{"compound": "CuSeO4", "space_group": "C2/c", "system": "Ta dopant on a Se site, site fraction 1/6", "method": "r2SCAN meta-GGA", "substitutional energy [eV]": -5.8}